First-principles data

* gas-phase dissociative ionization e⁻ + SnMe3(OH) → SnMe2(OH) + CH3⁺ + 2 e⁻: ωB97M-V//ωB97X-D3(BJ) (remark: not checked against measurements) thermochemical threshold energy at 0 K 12.67 eV
* adsorbed HCN on N/Ti-terminated TiN(100): rev-vdW-DF2 shortest bond from adsorbate C to surface Ti 2.17 Å, shortest bond from adsorbate N to surface Ti 2.07 Å, C-H bond length within the adsorbate 1.10 Å, C-N bond length within the adsorbate 1.25 Å
* scission of surface-bound CCHCH(O)CHC into surface-bound CCHCHO and CHC on Ir(111): rev-vdW-DF2 (remark: not checked against measurements) reaction energy (each species adsorbed separately) 0.11 eV
* a-InGaZnO (In:Ga:Zn = 2:1:2), O atom (bonded to 1 Ga and 3 Zn; 2.84 Å from the defect) at an O vacancy (charge +2; the missing O was bonded to 2 In and 1 Zn; nearest metals In at 2.3 Å, In at 2.4 Å, Zn at 2.8 Å, In at 2.8 Å and In at 3.1 Å): r2SCAN (remark: not checked against measurements; a learned potential made the glass; without the cell's charged background, about 0.2 eV higher per unit of positive charge; with the core hole its sign may differ) initial-state O 1s binding-energy shift (relative to its element's mean in the defect-free film) 0.32 eV, initial-state O 1s binding-energy shift (relative to the same atom without the defect) 0.15 eV
* a-InGaZnO (In:Ga:Zn = 10:1:1), O vacancy holding one H (charge 0; as H on metal; the missing O was bonded to 3 In; nearest metals In at 2.1 Å, In at 2.1 Å, In at 3.1 Å, In at 3.7 Å and Ga at 3.7 Å): LAK on r²SCAN geometries (remark: not checked against measurements; a learned potential made the glass; it may ionize in a larger cell; this form is never the stable one in HSE06) standard deviation of the whole ESR pattern from In, Ga and H hyperfine splittings 549.5 mT, standard deviation of the whole ESR pattern from In, Ga and H hyperfine splittings (without the nucleus that adds most) 48.0 mT, participation ratio of the spin (as a share of a cell of about 180 atoms) 0.039
* Ta(NMe2)5 adsorbed on bare CoSi2(111), ending in a Si-Co-Si trilayer, coverage 0.91 per nm², reacted: split into TaC8H24N4 (on Co and Si) and C2H6N (on Si), 1 Ta-N bond opened: rev-vdW-DF2 (remark: not checked against measurements; other products may be lower) reactive adsorption energy from the gas (negative if exothermic) -1.16 eV
* the gas-phase dissociative ionization e⁻ + SiCpF → SiF⁺ + Cp + 2 e⁻: CCSD(T)//ωB97X-D3(BJ) (remark: not checked against measurements) thermochemical threshold energy at 0 K 10.62 eV
* one Rh atom on free-standing single-layer trigonal-prismatic (1H) MoS2 with one top-face S vacancy, at 4% biaxial tensile strain: RPBE on r²SCAN+rVV10 geometries (remark: not checked against measurements) barrier to pass through the sheet from where it lands (from above) 2.87 eV, barrier to pass through the sheet from where it lands (from below) 1.16 eV
* a single Co adatom on bare NiSi(010), in the setting Pnma, whose b is the shortest axis: rev-vdW-DF2 (remark: the same calculation in r2SCAN+rVV10 missed its lab check on barriers; functionals disagree on its spin; the thin slab distorts; the surface is metastable, as it has a lower form) hopping diffusion barrier in the easiest direction 1.478 eV, hopping diffusion barrier in the second easiest direction 2.414 eV
* (0001) surface of GaN with three quarters of the topmost gallium atoms capped by OH and the remainder by H2O, etch step *Ga + *OH + HCl(g) → *Ga-Cl + H2O(g) (HCl turning OH into H2O), surface unit cell of 1.05 nm²: r²SCAN+rVV10 (remark: not checked against measurements; the polar slab has an unscreened field; the surface is metastable, as it has a lower form) reaction energy (from the separated reactants to the separated products, at the best site found) -0.61 eV
* the gas-phase ion-pair formation e⁻ + SbHCl → SbCl⁺ + H⁻ + e⁻: PBE0-D3(BJ)//ωB97X-D3(BJ) (remark: not checked against measurements) thermochemical threshold energy at 0 K 10.29 eV
* bare (110) face of RuAl, C atom (in C6H18N3Si; bonded to 3 H and N; one of 6 alike) of reacted SiH(NMe2)3 (split into C6H18N3Si (on Ru) and H (on Ru)), areal coverage of 1.00 per square nanometer: r²SCAN on r²SCAN+rVV10 geometries (remark: other products may be lower; the hole is probably overscreened in this small cell; a charge-transfer final state, so the main line may lie higher) Bader charge of C (with the core hole, counting its charge) -0.74 e, adsorbate's gain of Bader electrons with the core hole (which overstates the charge transfer) 0.63
* Mo2C [Pbcn, #60], vacancy-assisted Co migration, on the Mo site, paired with a V_Mo, axes a < c < b, rich limits from the pure elements or spontaneous vacancy formation, competing phases ignored: RPBE on r²SCAN geometries (remark: the same calculation in r2SCAN missed its lab check; a lower path may be missing; diffusion in real samples may be far faster) activation energy of diffusion with equilibrium vacancies (Mo-rich) 4.72 eV, activation energy of diffusion with equilibrium vacancies (C-rich) 4.45 eV
* HI adsorbed on Al/Ir-terminated IrAl(110): rev-vdW-DF2 zero-point energy change on adsorption 0.03 eV, net Bader charge on the adsorbate 0.17 e, work function change on adsorption (one adsorbate per 1.02 nm²) -0.66 eV, highest harmonic wavenumber of the adsorbate 2004 cm-1
* a-HfO2/a-InGaZnO4 interface with a nearby oxygen vacancy, layer: amorphous InGaZnO4, distance from interface 1: 1.4 Å, bonded atoms: 1 Ga + 2 Zn, Fermi level: VBM of a-InGaZnO4, reference: O2 molecules: HISS (remark: one site in one model; includes a wider rearrangement of the stack; the carrier is trapped on other atoms nearby; not converged with the cell's size; not checked against measurements) formation energy (charge +1) -1.59 eV, formation energy (charge 0) 1.59 eV
* OH-terminated m-HfO2(-111) (terminal OH: 2.3 nm⁻², bridging OH: 2.3 nm⁻²), Hf atom (in Cl3Hf; bonded to 3 Cl, and to 3 O of the surface) of the adsorbed product of the step O-H* + HfCl4 → O-HfCl3* + HCl, areal coverage of 0.76 per square nanometer: PBEsol ΔSCF on r²SCAN+rVV10 geometries (remark: its lab check passed, but had no case like this; its calibration, in a metal, may not carry over; the product may have lower forms; less sure for a transition metal in a compound) core-level Hf 4f7/2 binding energy (from the vacuum level of the adsorbate-free surface, calibrated to one measured line) 21.55 eV
* hydrogenated amorphous silicon carbon nitride (SiCN:H) with 39 at.% H (model composition Si36N22C28H54), reaction Si-C + NH3 → Si-NH2 + H-C of one molecule with one Si-C bond, local environment of one typical 1.85 Å bond: 1 H, 1 N and 2 C around the attacked Si, 1 H and 3 Si around the departing C, with angles of 106°, 110° and 116° to the bond at the latter: r²SCAN+rVV10 (remark: not checked against measurements; the glass is a bond-switching model) energy of the molecule beside the bond before it reacts (relative to the free gas and the empty glass) -0.38 eV
* AlN (10-10) face with all top aluminum sites singly occupied by NH2 and all top nitrogen sites singly occupied by hydrogen, C atom (in C3H9Si; bonded to 3 H and Si; one of 3 alike) of the adsorbed product of the step N-H* + SiMe3(NMe2) → N-SiMe3* + HNMe2, areal coverage of 1.08 per square nanometer: PBEsol ΔSCF on r²SCAN+rVV10 geometries (remark: not checked against measurements; the product may have lower forms) core-level C 1s binding-energy shift (relative to C bonded to 3 H and Si in gaseous SiMe3(NMe2)) -1.44 eV
* sodium atom replacing molybdenum in a free-standing 2H-MoS2 monolayer: dielectric-dependent range-separated hybrid r²SCAN highest stable charge 1 e, lowest stable charge -2 e
* slab model of the orthorhombic Pca21 ZrO2 (001) surface (free-standing, 6 cation layers), polar direction [001], HCl taken up on top and bottom (2 each per 27 Å² cell), faces identified by the polarization of the freshly cut slab: one-shot HSE06 on r²SCAN+rVV10 orbitals and geometries (remark: not checked against measurements; the film left that phase as it relaxed, and what it became depends on the search; rough, as the bare film leaves this phase) energy change from the bare film (per HCl taken up, negative if favorable) -1.293 eV
* a-InGaZnO (In:Ga:Zn = 2:1:3), In atom (neighbours O at 2.05, 2.14, 2.20, 2.21 and 2.32 Å; nearest metal Zn at 3.02 Å; 2.32 Å from the defect) at an O vacancy (charge +1; the missing O was bonded to 1 In, 1 Ga and 1 Zn; nearest metals Ga at 2.0 Å, Zn at 2.2 Å, In at 2.3 Å, In at 2.9 Å and Zn at 3.2 Å): LAK on r²SCAN geometries (remark: not checked against measurements; a learned potential made the glass; the isotropic part lacks core polarization; this form is never the stable one in HSE06) isotropic ¹¹⁵In hyperfine coupling 132 MHz, principal ¹¹⁵In hyperfine value (smallest in size) 125 MHz, principal ¹¹⁵In hyperfine value (middle in size) 125 MHz, principal ¹¹⁵In hyperfine value (largest in size) 147 MHz
* WC [P-6m2, #187], freestanding 0.46-nm-diameter nanowire oriented along the [10-10] direction, 8 atoms/cell, cell formula W4C4, 300 K, I ∥ wire axis: RPBE on rescaled r²SCAN geometries (remark: not checked against measurements; partly reconstructed from the ideal cut; gapped, so only thermal carriers conduct and the value is very unsure) ballistic conductance 0.0009 G₀, ballistic conductance per cross-sectional area 0.0004 ×10¹⁵ S/m², ratio to the bulk's ballistic conductance per area 0.0015, ratio to the bulk's conductivity (at the same constant relaxation time) 0.0004
* NH3(ad) → NH2(ad) + H(ad) on EtCp/Ru(0001) (EtCp precoverage 1.3 × 10¹⁴ cm⁻²), 1.59 nm² surface supercell: optB88-vdW//rev-vdW-DF2 (remark: the same calculation in rev-vdW-DF2 missed its lab check on clean surfaces' barriers; any barrier to entering the layer is left out) energy of the transition state relative to the gas-phase reactant 0.28 eV
* a-InGaZnO4 obtained at a quenching rate of 3 K ps⁻¹, In atom (neighbours O at 2.14, 2.14, 2.17, 2.20 and 2.23 Å; nearest metal Zn at 3.13 Å; 2.63 Å from the defect) at interstitial H (charge +1; as a hydroxyl; nearest metals Ga at 2.3 Å, Ga at 2.4 Å, In at 2.6 Å, Ga at 3.0 Å and Ga at 3.0 Å): LAK on r²SCAN geometries (remark: such values missed their lab check, which had only other elements; a learned potential made the glass) quadrupole coupling C_Q of ¹¹⁵In 203 MHz, field-gradient asymmetry η 0.43
* the gas-phase dissociative ionization e⁻ + Bi(OH) → Bi⁺ + OH + 2 e⁻: r²SCAN-D4//ωB97X-D3(BJ) (remark: not checked against measurements; an atom's spin-orbit lowering may be too small) thermochemical threshold energy at 0 K 10.21 eV
* polar Pca2₁ phase of Hf0.5Zr0.5O2 with 3.12 cat.% Sr and compensating vacancies on 1.56% of O sites, (001) film, +3% epitaxial strain, one Zr16Hf15SrO63 SQS supercell: r²SCAN+rVV10 effective coordination number of Sr 6.4, mean bond length of Sr 2.475 Å, effective coordination number of Hf 6.3, mean bond length of Hf 2.136 Å, effective coordination number of Zr 6.3, mean bond length of Zr 2.154 Å
* initially bare bixbyite-type In2O3(111) after O → 2 Br exchange at 1.7 O sites per nm², surface unit cell of 1.78 nm²: r²SCAN+rVV10 mean Bader charge before the modification (surface In bonded to 1 Br of the added atoms) 1.92 e, mean Bader charge after the modification (surface In bonded to 1 Br of the added atoms) 1.91 e, mean length of the intact back bonds to O before the modification (surface In bonded to 1 Br of the added atoms) 2.196 Å, mean length of the intact back bonds to O after the modification (surface In bonded to 1 Br of the added atoms) 2.186 Å
* WAl5 [P6_322, #182], native Al interstitial: PBEsol + transition-state theory with r²SCAN vibrations (remark: the same calculation in r2SCAN missed its lab check on diffusion in compounds) log10 of the defect's own diffusion coefficient in cm²/s at 300 °C (in the basal plane) -3.5
* gas-phase dissociation CoCp(C2H4)2⁻ → Co(C2H4)2 + Cp⁻: ωB97M-V//ωB97X-D3(BJ) (remark: not checked against measurements; the double hybrid and the other functionals disagree; spin-contaminated) dissociation energy at 0 K 1.39 eV
* the gas-phase ligand exchange AlH(CH3)2 + AlI3 → AlH(CH3)I + Al(CH3)I2: ωB97X-D3(BJ) Al-C distance (reacting bond in the first reactant) 1.95 Å, Al-C Mayer bond order (reacting bond in the first reactant) 1.06, Hirshfeld charge on the Al in the first reactant 0.55 e, Al-I distance (reacting bond in the second reactant) 2.43 Å, Al-I Mayer bond order (reacting bond in the second reactant) 1.29, Hirshfeld charge on the Al in the second reactant 0.35 e
* amorphous Ta2O5 surface bearing 4.7 OH groups per nm², reaction O-H* + MoCl5 → O-MoCl4* + HCl at a full inhibitor layer of butylphosphonic acid (bound by BuPO3H2 + OH* → PC4H10O3* + H2O; 4.7 per nm²), less one molecule per cell,, 10 Pa gas pressure, 1.27 nm² cell: transition-state theory on optB88-vdW//r²SCAN+rVV10 (remark: not checked against measurements; from a constrained structure, not a true saddle; one patch of a glass that a learned potential made; other bonds change too; the reference layer relaxed to a lower form; the separated products may be too high; the slab has a lower form; with estimated vibrations) log10 of the net rate per site in s⁻¹, ignoring competing reactions (250 °C) -12.6, log10 of the net rate per site in s⁻¹, ignoring competing reactions (400 °C) -9.9, log10 of the net rate per site in s⁻¹, ignoring competing reactions (550 °C) -8.1
* a-InGaZnO (In:Ga:Zn = 2:1:1), O atom (bonded to 1 In, 1 Ga and 1 Zn; 2.74 Å from the defect) (the higher in coupling of 2 such) at an O vacancy (charge +2; the missing O was bonded to 1 In and 2 Ga; nearest metals In at 2.0 Å, Ga at 2.6 Å, Ga at 2.7 Å, Zn at 3.1 Å and Zn at 3.3 Å): LAK on r²SCAN geometries (remark: such values missed their lab check; a learned potential made the glass) quadrupole coupling C_Q of ¹⁷O 5.05 MHz